r²SCAN gives Ti4InN3 (P63/mmc, no. 194) a 300 K resistivity of 8-nm-wide square nanowires from r2SCAN, corrected for spin-orbit interaction where applicable of 94.1 μΩ-cm, a Drude momentum relaxation time of electrons at 300 K in r2SCAN, with any spin-orbit coupling correction included of 27.5 fs, a resistivity due to phonon scattering at 77 K, calculated with Ziman's formula of 4.30 μΩ-cm, a bare plasma frequency from the r2SCAN functional, after any correction for spin-orbit effects of 1.66 eV, a d ln ρe-ph/dT at T = 300 K (r2SCAN, SOC-corrected where applicable) of 0.447 % per K and a maximum-to-minimum directional resistivity ratio from r2SCAN with any spin-orbit coupling correction of 1.15.

r²SCAN gives SrPd5 (P6/mmm) a 300 K resistivity of 8-nm-wide square nanowires from r2SCAN, corrected for spin-orbit interaction where applicable of 23.4 μΩ-cm, a Drude scattering time τ at 300 K of 10.9 fs, a ρph(77 K) from Ziman's formula (r2SCAN, with any SOC correction) of 4.13 μΩ-cm, a plasma energy ħω_p (r2SCAN) of 4.67 eV, a d ln ρe-ph/dT at T = 300 K (r2SCAN, SOC-corrected where applicable) of 0.347 % per K and a maximum-to-minimum directional resistivity ratio from r2SCAN with any spin-orbit coupling correction of 1.31.

r²SCAN gives Sc3As2Se (Immm, no. 71) a 300 K resistivity of 8-nm-wide square nanowires from r2SCAN, corrected for spin-orbit interaction where applicable of 29.9 μΩ-cm, a Drude momentum relaxation time of electrons at 300 K in r2SCAN, with any spin-orbit coupling correction included of 17.0 fs, a ρph(77 K) from Ziman's formula (r2SCAN, with any SOC correction) of 1.80 μΩ-cm, a bare plasma frequency from the r2SCAN functional, after any correction for spin-orbit effects of 4.13 eV, a d ln ρe-ph/dT at T = 300 K (r2SCAN, SOC-corrected where applicable) of 0.383 % per K and a maximum-to-minimum directional resistivity ratio from r2SCAN with any spin-orbit coupling correction of 1.07.

r²SCAN predicts that RhZr4Si (I422, no. 97) (spin-orbit: if heavy) has a 300 K resistivity of 8-nm-wide square nanowires from r2SCAN, corrected for spin-orbit interaction where applicable of 48.4 μΩ-cm.

r²SCAN predicts that D022 Ni3V (I4/mmm, no. 139) has a 300 K resistivity of 8-nm-wide square nanowires from r2SCAN, corrected for spin-orbit interaction where applicable of 26.6 μΩ-cm, a Drude momentum relaxation time of electrons at 300 K in r2SCAN, with any spin-orbit coupling correction included of 23.6 fs, a ρph(77 K) from Ziman's formula (r2SCAN, with any SOC correction) of 1.30 μΩ-cm, a bare plasma frequency from the r2SCAN functional, after any correction for spin-orbit effects of 3.90 eV, a phonon-limited TCR at 300 K of 0.391 % per K and a maximum-to-minimum directional resistivity ratio from r2SCAN with any spin-orbit coupling correction of 1.08.

r²SCAN predicts that Al4Cu2Li3 (P-3m1, no. 164) has a 300 K resistivity of 8-nm-wide square nanowires from r2SCAN, corrected for spin-orbit interaction where applicable of 26.5 μΩ-cm, a Drude scattering time τ at 300 K of 28.1 fs, a ρph(77 K) from Ziman's formula (r2SCAN, with any SOC correction) of 0.57 μΩ-cm, a plasma energy ħω_p (r2SCAN) of 5.41 eV, a d ln ρe-ph/dT at T = 300 K (r2SCAN, SOC-corrected where applicable) of 0.408 % per K and a maximum-to-minimum directional resistivity ratio from r2SCAN with any spin-orbit coupling correction of 1.16.

r²SCAN predicts that ZrSc4N5 (I4/m, no. 87) (spin-orbit: if heavy) has a 300 K resistivity of 8-nm-wide square nanowires from r2SCAN, corrected for spin-orbit interaction where applicable of 28.4 μΩ-cm.

r²SCAN gives AlTi3C2 MAX phase a 300 K resistivity of 8-nm-wide square nanowires from r2SCAN, corrected for spin-orbit interaction where applicable of 23.9 μΩ-cm, a Drude scattering time τ at 300 K of 26.6 fs, a ρph(77 K) from Ziman's formula (r2SCAN, with any SOC correction) of 1.03 μΩ-cm, a plasma energy ħω_p (r2SCAN) of 3.30 eV, a d ln ρe-ph/dT at T = 300 K (r2SCAN, SOC-corrected where applicable) of 0.457 % per K and a maximum-to-minimum directional resistivity ratio from r2SCAN with any spin-orbit coupling correction of 5.22.